CdInSbSe (R3m, #160) / PET-OMAD-S (machine-learned potential) / K0 44 GPa
K2CrH5 (P4/mmm) / GGA-PBEsol (remark: not the ground state) / K0 22 GPa
Hg7Se5Te2 (R3m, #160) / GGA-PBEsol / K0 48 GPa
HfV2Mo3 (Cmmm, #65) / GGA-PBEsol / K0 208 GPa
ordered Ti2Ga0.5In0.5 (P-6m2, #187) / HSE / K0 125 GPa
ZnGa2Se2S2 (C2, #5) / HISS+SOC / K0 51 GPa
Mo3CP2 (R32, #155) / PET-OMAD-S (machine-learned potential) / K0 255 GPa
ordered In0.25Al0.75Sb0.25As0.75 (P3m1, #156) / PET-MAD-S 1.6 (machine-learned potential) / K0 61 GPa
In5AlSb4As2 (P3m1, #156) / PET-MAD-S 1.6 (machine-learned potential) / K0 48 GPa
ordered Ba0.5Ca0.5AuBi (P-3m1, #164) / HSE / K0 44 GPa
ordered Sr3Al2As2.5P1.5 (P1, #1) / MACE-MPA-0 (machine-learned potential) / K0 49 GPa
Cu2CdGeSSe3 (Cm) / PET-MAD-S 1.6 (machine-learned potential) / K0 61 GPa
Ba2LuAsO6 (Fm-3m, #225) / MACE-MPA-0 (machine-learned potential) / K0 139 GPa
ordered Hg0.25Zn0.75Se0.75Te0.25 (P3m1, #156) / PET-MAD-S 1.6 (machine-learned potential) / K0 52 GPa
Mo3Rh2Pt (P-6m2, #187) / GGA-PBEsol / K0 293 GPa
Sr2Zn2Al (Immm) / HSE / K0 29 GPa
Mg9InSi2 (P4/mmm) / GGA-PBEsol / K0 49 GPa
Mg2HgBN3 (P63/mmc, #194) / PET-OMat-S (machine-learned potential) (remark: doubtful: the cell is unstable against strain in DFT) / K0 93 GPa
Zn3Se2Te (I-4m2, #119) / PET-OMat-S+D3(BJ) (machine-learned potential) / K0 57 GPa
Cu7Ge (Fm-3m, #225) / PET-OMAD-S (machine-learned potential) / K0 140 GPa
Fe6Ga3Al2V (Immm, #71) / GGA-PBEsol / K0 210 GPa
SrCuO6I (P312, #149) / GGA-PBEsol / K0 94 GPa
Ag3BiTe4 (I4/mmm, #139) / PET-OMat-S (machine-learned potential) / K0 52 GPa
Cd2InPN4 (Pmn21, #31) / GGA-PBEsol / K0 152 GPa